First-principles data

PBE0-D3(BJ) on r2SCAN+rVV10 geometries gives one CO molecule in SiO2 in the amorphous state (at one cell's lowest site, centred 3.26 Å from the nearest atom of the undisturbed glass, closest contact C to O 3.16 Å) (remark: not checked against measurements; a learned potential made the glass) a solution energy (relative to the free gas, negative if bound) of -0.31 eV. r2SCAN+rVV10 on r2SCAN geometries predicts that an extra Co atom in porous organosilicate glass (SiCOH) with two methyl groups to three Si (charge -1, Fermi level at mid-gap, mean over cells' lowest sites) (remark: not checked against measurements; the glass is a bond-switching model) has a formation energy with μ_Co = E(bulk Co) of 5.29 eV and a dissolution energy with respect to a free Co atom of 0.40 eV. HSE06 on r2SCAN geometries gives an extra Ru atom in borophosphosilicate glass with three B and two P to 14 Si (charge +2, Fermi level at mid-gap, mean over cells' lowest sites) (remark: not checked against measurements; the glass is a bond-switching model) a dissolution energy with respect to a free Ru atom of -1.13 eV. r²SCAN predicts that Cl bound to the Al vacancy in CoAl [Pm-3m, cubic] (Cl next to 8 Co and 1 Al, including the vacancy's formation, Cl taken from Cl2 gas, removed Al referred to the pure element) (remark: not checked against measurements; run without spin, though r2SCAN would give the crystal moments) has an energy of solution ΔE_sol (ZPE not included) of 5.45 eV and a heat of solution with zero-point correction of 5.48 eV. optB86b-vdW on r2SCAN geometries gives tungsten incorporated on the silicon sublattice (WSi) in NiSi [Pnma, orthorhombic] (rich limits set by the pure elements or spontaneous vacancies, ignoring other compounds) (remark: not checked against measurements) a defect formation energy of dissolved W, Ni-rich chemical potentials, bulk W reference of 2.15 eV and a defect formation energy of dissolved W, Si-rich chemical potentials, bulk W reference of 3.13 eV. PBEsol on r2SCAN geometries gives sodium incorporated on the silicon sublattice (NaSi) in WSi2 [I4/mmm, tetragonal] (remark: not checked against measurements; may not be converged with the cell's size) a heat of solution of sodium (references: bulk Na and bulk Si) of 3.60 eV. PBEsol on r2SCAN geometries gives an extra Mo atom in amorphous AlN (charge +1, Fermi level at mid-gap, mean over cells' lowest sites) (remark: not checked against measurements; a learned potential made the glass) a formation energy with μ_Mo = E(bulk Mo) of 3.20 eV and a dissolution energy with respect to a free Mo atom of -3.92 eV. RPBE on r2SCAN geometries gives Pt on Si's site in TiSi2 [Fddd] (remark: not checked against measurements) a heat of solution of platinum (references: bulk Pt and bulk Si) of 0.61 eV. r2SCAN+rVV10 on rescaled r2SCAN geometries predicts that C bound to the Co vacancy in CoSi [P2_13, cubic] (C next to 2 Co and 4 Si, including the vacancy's formation, C taken from CH4 with release of H2, removed Co referred to the pure element) (remark: not checked against measurements) has an energy of solution ΔE_sol (ZPE not included) of 6.23 eV and a ZPE-corrected solution energy (ZPE from r2SCAN) of 5.66 eV. DD-PBE0 on r2SCAN geometries gives a single interstitial Al atom in a-WO3 (charge +3, Fermi level at mid-gap, mean over cells' lowest sites) (remark: not checked against measurements; a learned potential made the glass) a dissolution energy with respect to a free Al atom of -12.87 eV. PBEsol on r2SCAN geometries predicts that a single interstitial Ti atom in a-Ta50C25N25 (relaxed from the largest voids, mean over sites) (remark: not checked against measurements; a learned potential made the glass; the glass settled further at some sites) has a formation energy with μ_Ti = E(bulk Ti) of -1.63 eV. RPBE on rescaled r2SCAN geometries gives interstitial Cl in Cu [Fm-3m] (most stable site, Cl next to 6 Cu, Cl taken from HCl with release of H2) (remark: not checked against measurements; the small cell strains the interstitial, raising its energy) an energy of solution ΔE_sol (ZPE not included) of 4.86 eV and a ZPE-corrected solution energy (ZPE from r2SCAN) of 4.86 eV. RPBE on r2SCAN geometries gives a single interstitial Ru atom in a-W50Si20N30 (relaxed from the largest voids, mean over sites) (remark: not checked against measurements; a learned potential made the glass) a formation energy with μ_Ru = E(bulk Ru) of 0.32 eV. optB86b-vdW on r2SCAN geometries gives aluminum incorporated on the nitrogen sublattice (AlN) in W2N [I4_1/amd, tetragonal] (remark: not checked against measurements; the host's order may not be its lowest) a heat of solution of aluminum (references: bulk Al, N2) of 6.19 eV. RPBE on r2SCAN geometries gives a single interstitial Ru atom in a-Ni60Nb40 (relaxed from the largest voids, mean over sites) (remark: not checked against measurements; a learned potential made the glass) a formation energy with μ_Ru = E(bulk Ru) of 0.08 eV and an E_sol at the TS of the minimum-barrier hop (vs. bulk Ru) of 1.37 eV. r2SCAN+rVV10 on r2SCAN geometries gives a single interstitial Ni atom in a-Si3N4 (charge -1, Fermi level at mid-gap, mean over cells' lowest sites) (remark: not checked against measurements; a learned potential made the glass; the guest binds to a flaw of the glass in some cells; charge or spin leaves the guest in some cells) a formation energy with μ_Ni = E(bulk Ni) of 1.42 eV and a dissolution energy with respect to a free Ni atom of -3.42 eV. r2SCAN on rescaled RPBE geometries predicts that carbon in an interstitial position (C_i) in Fe [Im-3m, cubic] (ferromagnetic, most stable site, C next to 6 Fe, C taken from diamond) (remark: the same calculation in RPBE missed its lab check on heats of solution; this functional tends to overestimate metals' moments) has an energy of solution ΔE_sol (ZPE not included) of 0.49 eV. r2SCAN+rVV10 on rescaled r2SCAN geometries gives N bound to the Ru vacancy in Ru2Al3 [I4/mmm, tetragonal] (N next to 5 Al, including the vacancy's formation, N taken from N2 gas, removed Ru referred to the pure element) (remark: not checked against measurements) an energy of solution ΔE_sol (ZPE not included) of 1.86 eV and a ZPE-corrected solution energy (ZPE from r2SCAN) of 1.89 eV. optB86b-vdW on r2SCAN geometries gives lithium in an interstitial position (Li_i) in TaC [Fm-3m, cubic] (remark: not checked against measurements) a heat of solution of Li from bulk lithium of 4.38 eV. PBEsol on r2SCAN geometries predicts that a single interstitial K atom in a-ZrO2 (charge +1, Fermi level at mid-gap, mean over cells' lowest sites) (remark: not checked against measurements; a learned potential made the glass) has a formation energy with μ_K = E(bulk K) of -1.47 eV and a dissolution energy with respect to a free K atom of -2.40 eV. RPBE on r2SCAN geometries gives zinc incorporated on the nickel sublattice (ZnNi) in NiAl [Pm-3m, cubic] (remark: not checked against measurements) a heat of solution of zinc (references: bulk Zn and bulk Ni) of 1.41 eV. r2SCAN+rVV10 gives one He atom in amorphous SiBCN with 8% H (modelled as Si28B24N54C8H10) (at one cell's lowest site, centred 3 Å from the nearest atom of the undisturbed glass, closest contact He to H 3.01 Å) (remark: not checked against measurements; the glass is a bond-switching model) a solution energy (relative to the free gas, negative if bound) of -0.05 eV and a vibrational zero-point contribution to the solution energy E_sol of 0.02 eV. r2SCAN+rVV10 on r2SCAN geometries predicts that a single interstitial Mg atom in a-LaAlO3 (charge 0, mean over cells' lowest sites) (remark: not checked against measurements; a learned potential made the glass; charge or spin leaves the guest in some cells) has a formation energy with μ_Mg = E(bulk Mg) of 0.55 eV and a dissolution energy with respect to a free Mg atom of -1.26 eV. r2SCAN on r2SCAN+rVV10 geometries predicts that one H2O molecule in organosilicate glass (SiCOH) with one methyl group to three Si (modelled as Si30C10O55H30) (at one cell's lowest site, centred 2.68 Å from the nearest atom of the undisturbed glass, closest contact H to O 2.14 Å) (remark: not checked against measurements; the glass is a bond-switching model) has a solution energy (relative to the free gas, negative if bound) of -0.34 eV. r2SCAN+rVV10 gives one NH3 molecule in porous organosilicate glass (SiCOH) with two methyl groups to three Si (modelled as Si27C18O45H54) (at one cell's lowest site, centred 2.77 Å from the nearest atom of the undisturbed glass, closest contact H to O 2.31 Å) (remark: not checked against measurements; the glass is a bond-switching model) a solution energy (relative to the free gas, negative if bound) of -0.44 eV and a vibrational zero-point contribution to the solution energy E_sol of 0.06 eV. RPBE on rescaled r2SCAN geometries predicts that hydrogen in an interstitial position (H_i) in NbAl3 [I4/mmm, tetragonal] (most stable site, H next to 1 Nb and 4 Al, H taken from H2 gas) (remark: not checked against measurements) has an energy of solution ΔE_sol (ZPE not included) of 0.64 eV and a ZPE-corrected solution energy (ZPE from r2SCAN) of 0.69 eV. PBE0-D3(BJ) on r2SCAN+rVV10 geometries predicts that one N2 molecule in amorphous hydrogenated silicon carbide (a-SiC:H) containing 42 at.% hydrogen (Si40C44H60 model) (at one cell's lowest site, centred 2.3 Å from the nearest atom of the undisturbed glass, closest contact N to H 2.43 Å) (remark: not checked against measurements; the glass is a bond-switching model) has a solution energy (relative to the free gas, negative if bound) of 0.01 eV. DD-PBE0 on r2SCAN geometries predicts that a single interstitial Ir atom in a-Al2O3 (charge -1, Fermi level at mid-gap, mean over cells' lowest sites) (remark: not checked against measurements; a learned potential made the glass) has a dissolution energy with respect to a free Ir atom of -1.05 eV. RPBE on r2SCAN geometries gives a single interstitial Cu atom in a-Ni50Zr50 (relaxed from the largest voids, mean over sites) (remark: not checked against measurements; a learned potential made the glass) a formation energy with μ_Cu = E(bulk Cu) of 0.15 eV and an E_sol at the TS of the minimum-barrier hop (vs. bulk Cu) of 0.83 eV. r2SCAN on r2SCAN+rVV10 geometries gives one NH3 molecule in hydrogenated amorphous silicon carbonitride (SiCN:H) with 39% H (modelled as Si36N22C28H54) (at one cell's lowest site, centred 2 Å from the nearest atom of the undisturbed glass, closest contact N to H 1.91 Å) (remark: not checked against measurements; the glass is a bond-switching model) a solution energy (relative to the free gas, negative if bound) of -0.35 eV. r2SCAN on r2SCAN+rVV10 geometries gives one NH3 molecule in fluorinated silica glass (SiOF) at 7 at.% F (simulated as Si36F8O68) (at one cell's lowest site, centred 2.38 Å from the nearest atom of the undisturbed glass, closest contact N to Si 2.05 Å) (remark: not checked against measurements; the glass is a bond-switching model) a solution energy (relative to the free gas, negative if bound) of -0.41 eV. RPBE on rescaled r2SCAN geometries predicts that Cl trapped at a vacancy of Al in TiAl3 [I4/mmm] (the lowest of the inequivalent Al sites, Cl next to 4 Ti and 8 Al, including the vacancy's formation, Cl taken from Cl2 gas, removed Al referred to the pure element) (remark: not checked against measurements) has an energy of solution ΔE_sol (ZPE not included) of 1.56 eV and a ZPE-corrected solution energy (ZPE from r2SCAN) of 1.58 eV.